[HSE06] β-N4Si3 (P63/m, hexagonal), Mg_Si–Hf_Si center, total magnetization (μB): 0 for q = 0, 1 for q = -1 (remark: such energies were too low in their lab check): vertical emission energy for radiative electron capture at charge state 0 = 1.40 eV, E_opt (vertical), hole photoionization to the valence band from charge 0 = 4.37 eV
[HSE06] cubic In2O3, Rh_In center, indium site having 6 oxygen neighbours, mean distance 2.18 Å, excess of spin-up over spin-down worth 1 μB at charge +1 and 0 μB at charge 0 (remark: the host also self-traps holes; such energies were too low in their lab check): vertical emission energy for radiative capture of a hole by the defect in charge state 0 = 0.74 eV, E_opt (vertical), hole photoionization to the valence band from charge +1 = 2.09 eV
[HISS] HfO4Zr (Pc, monoclinic), Sb_Hf center, total magnetization (μB): 1 for q = 0, 0 for q = -1 (remark: one charge is never the lowest (negative U); the host also self-traps holes; such values missed their lab check): vertical emission energy for radiative capture of a hole by the defect in charge state -1 = 2.23 eV, E_opt (vertical), hole photoionization to the valence band from charge 0 = 4.86 eV
[HSE06] zinc-blende CdTe (F-43m, cubic), Pb_Cd center, total magnetization (μB): 1 for q = +1, 0 for q = 0 (remark: such energies were too low in their lab check): vertical emission energy for radiative electron capture at charge state +1 = 0.84 eV, optical ionization energy (vertical) for electron detrapping from charge 0 = 1.26 eV, vertical emission energy for radiative capture of a hole by the defect in charge state 0 = 0.25 eV, E_opt (vertical), hole photoionization to the valence band from charge +1 = 0.68 eV
[HSE06] diamond cubic Si (Fd-3m), Au on Si's site next to N on Si's site, net spin 1 μB at charge +1 and 2 μB at charge 0 (remark: the spin is unsure; such energies were too low in their lab check): vertical emission energy for radiative electron capture at charge state +1 = 0.83 eV, optical ionization energy (vertical) for electron detrapping from charge 0 = 1.05 eV, vertical emission energy for radiative capture of a hole by the defect in charge state 0 = 0.09 eV, E_opt (vertical), hole photoionization to the valence band from charge +1 = 0.32 eV
[HISS] cubic Y2O3 (Ia-3), Bi on Y's site, on the Y site with 6 O neighbours at a mean 2.28 Å, net spin 1 μB at charge +1 and 0 μB at charge 0 (remark: one charge is never the lowest (negative U); such values missed their lab check): vertical emission energy for radiative electron capture at charge state +1 = 3.05 eV, optical ionization energy (vertical) for electron detrapping from charge 0 = 5.37 eV
[HSE06] diamond-cubic Ge (Fd-3m, cubic), Sn_Ge–S_Ge center, total magnetization (μB): 1 for q = +1, 0 for q = 0 (remark: it has rearranged away from the named sites; such energies were too low in their lab check): vertical emission energy for radiative electron capture at charge state +1 = 0.19 eV, E_opt (vertical), hole photoionization to the valence band from charge +1 = 0.61 eV
[DD-r²SCAN] cubic InP (F-43m, cubic), Sb_In center, total magnetization (μB): 1 for q = +1, 0 for q = 0 (remark: such values missed their lab check): vertical emission energy for radiative electron capture at charge state +1 = 0.11 eV, optical ionization energy (vertical) for electron detrapping from charge 0 = 0.49 eV, vertical emission energy for radiative capture of a hole by the defect in charge state 0 = 0.99 eV, E_opt (vertical), hole photoionization to the valence band from charge +1 = 1.37 eV